Simulation summary

solid C6H18SSi2 (SMILES C[Si](C)(C)S[Si](C)(C)C), molecular crystal, space group C2/c, 2 formula units per primitive cell by rev-vdW-DF2 (remark: this method missed its lab check on differences between like compounds) → vibrational zero-point energy of the vapour relative to the solid -2.9 kJ/mol
m-ZrO<sub>2</sub>, oxygen-site tellurium, on the O site with 4 Zr neighbours at a mean 2.21 Å, net spin 1 μB at charge +3 and 0 μB at charge +2, in a metastable form at charge +2 by HISS (remark: it has rearranged away from the named sites; one charge is never the lowest (negative U); such values missed their lab check) → Franck–Condon energy E<sub>FC</sub> in final charge state +3, from the ground-state geometry of initial charge state +2 1.24 eV, Huang–Rhys factor S for relaxation in charge state +3 from the geometry of charge state +2 37, energy of the effective phonon mode at charge +3, 1D configuration coordinate for the +3/+2 transition 29 meV, Franck–Condon energy E<sub>FC</sub> in final charge state +2, from the ground-state geometry of initial charge state +3 1.43 eV, Huang–Rhys factor S for relaxation in charge state +2 from the geometry of charge state +3 44, energy of the effective phonon mode at charge +2, 1D configuration coordinate for the +3/+2 transition 29 meV
amorphous In-Ga-Zn-O (In:Ga:Zn = 3:1:1), In atom (bonded to 5 O; 2.64 Å from the defect) at interstitial H (charge +1; as a hydroxyl; nearest metals Zn at 2.4 Å, Zn at 2.4 Å, In at 2.6 Å, Zn at 2.8 Å and Zn at 2.9 Å) by LAK on r2SCAN geometries (remark: such values missed their lab check, which had only other elements; a learned potential made the glass) → ¹¹⁵In nuclear quadrupole coupling constant (C_Q) -148 MHz
reaction Ir(cyclo[CH2CHCHCHCHCH])(MeCp)* → Ir(MeCp)* + cyclo[CH2CHCHCHCHCH]* on Ir(111) by RPBE//rev-vdW-DF2 (remark: the barrier may be far too high, as the path may not begin at the reactant's lowest pose) → transition-state energy relative to the adsorbed reactant 0.23 eV
perovskite SrTiO<sub>3</sub> with 6 Ti replaced by Sn in a supercell of 8 formula units, one quasi-random cell, stress-free, space group P21, pseudocubic axes a ≤ b ≤ c, single domain at 0 K and fixed strain by r2SCAN+rVV10 with PBEsol's Born charges and ε∞ (remark: not checked against measurements; omits the quantum motion that keeps real SrTiO3 non-polar) → differential permittivity along b averaged over fields from −1 to +1 MV/cm 23.6, induced polarization ΔP along b at E = 1 MV/cm 2.00 μC/cm2, stored energy density at 1 MV/cm along the b axis 1.00 J/cm³
the transition state of the gas-phase oxidative addition Ir(C2H4)Cp + CH3CH2I → Ir(C2H4)(C2H5)CpI, singlet path by ωB97X-D3(BJ) → absolute value of the imaginary frequency 448 1/cm, Hirshfeld charge of the first reactant fragment -0.09 e
gaseous SeF2, name: selenium difluoride by ωB97X-D3(BJ) → mode 1 harmonic frequency (3 modes sorted low to high) 270 1/cm, mode 2 harmonic frequency (3 modes sorted low to high) 697 1/cm, mode 3 harmonic frequency (3 modes sorted low to high) 730 1/cm
bare Mo(110), C atom (bonded to 2 H and 2 C; one of 2 alike) of intact adsorbed 3-hexyne, coverage 0.89 per nm² by PBEsol ΔSCF on r2SCAN+rVV10 geometries (remark: its lab check passed, but had no case like this) → E<sub>B</sub>(C 1s) (E<sub>F</sub> = 0, calibrated to one experimental line) 284.88 eV
SnO<sub>2</sub> (tetragonal, P42/mnm) with 6.25% Ce occupancy of the Sn site (1.7×10²¹ cm⁻³), periodic array of neutral dopants, at the undoped r2SCAN lattice, no spin-orbit coupling by LAK on r2SCAN geometries (remark: not checked against measurements) → calculated mean energy of the in-gap dopant band (VBM = 0) 2.51 eV, calculated minimum energy E<sub>min</sub> of the impurity-derived gap states (vs. VBM) 2.51 eV, calculated in-gap impurity band maximum above the valence band edge 2.51 eV, degree of filling of the impurity band in the forbidden gap 0.0 %, Ce-projected weight of the in-gap impurity band 99 %, degree of localisation of the in-gap impurity band on the atoms neighbouring Ce 0.0 %
MoSe<sub>2</sub> (3 layers, stacking AbA/CaC/AbA), sites lettered from the bottom, anions in capitals by LDA (remark: not checked against measurements) → valence band edge referenced to the upper vacuum level -5.260 eV, CBM energy referenced to the top-surface vacuum level -4.322 eV
InGaZnO<sub>4</sub> (amorphous, bare surface), C atom (in C8H24N4Ta; bonded to 3 H and N; one of 8 alike) of the adsorbed product of the step Ta(NMe2)5 → Ta(NMe2)4* + NMe2*, coverage 0.86 per nm² by r2SCAN on r2SCAN+rVV10 geometries (remark: one small patch, and a learned potential made the glass; the product may have lower forms) → Q<sub>Bader</sub> of C (ground state) 0.41 e, final-state partial charge on C from Bader analysis, including the charge of the core hole -0.77 e, screening electrons gained by the adsorbate with the core hole (Bader count, which overstates charge transfer) 0.13, range of initial-state C 1s core-level shifts among like atoms (max − min) 0.56 eV
polar orthorhombic (Pca21) ZrO2 with S on 6.25% of the anion sites, stress-free, Zr32O60S4 cell, single domain, axis 1 the long one and 3 along the polarization as counted from fluorite by LDA (remark: not checked against measurements) → elastic tensor component C<sub>44</sub> 45 GPa, elastic tensor component C<sub>55</sub> 91 GPa, elastic tensor component C<sub>66</sub> 118 GPa